Simulation summary

individual Ni adatom on the (100) face of nickel / RPBE / minimum adatom–Ni distance in the ground-state adsorption geometry 2.36 Å / perpendicular height over the clean surface's highest atom, in the most favorable site 1.57 Å / Bader charge in the ground-state adsorption site 0.01 e / abs(ms) of the adatom from Hirshfeld partitioning, lowest-energy adsorption site 0.90 Bohr magnetons
single Cu adatom on Ni_1ML/Cu(100) (pseudomorphic) / GGA-PBEsol (remark: the added element's arrangement is assumed) / minimum adatom–Ni distance in the ground-state adsorption geometry 2.35 Å / perpendicular height over the clean surface's highest atom, in the most favorable site 1.46 Å / Bader charge in the ground-state adsorption site 0.01 e / abs(ms) of the adatom from Hirshfeld partitioning, lowest-energy adsorption site 0.04 Bohr magnetons
individual Rh atom on an uncovered NiAl(110) substrate / r2SCAN+rVV10 / minimum adatom–Ni distance in the ground-state adsorption geometry 2.37 Å / perpendicular height over the clean surface's highest atom, in the most favorable site 1.47 Å / Bader charge in the ground-state adsorption site -1.14 e / abs(ms) of the adatom from Hirshfeld partitioning, lowest-energy adsorption site 0.46 Bohr magnetons
a single W adatom on W(110) with Ni in a quarter of its top layer / r2SCAN+rVV10 (remark: the added element's arrangement is assumed) / minimum adatom–Ni distance in the ground-state adsorption geometry 2.32 Å / perpendicular height over the clean surface's highest atom, in the most favorable site 1.53 Å / Bader charge in the ground-state adsorption site -0.08 e / abs(ms) of the adatom from Hirshfeld partitioning, lowest-energy adsorption site 0.00 Bohr magnetons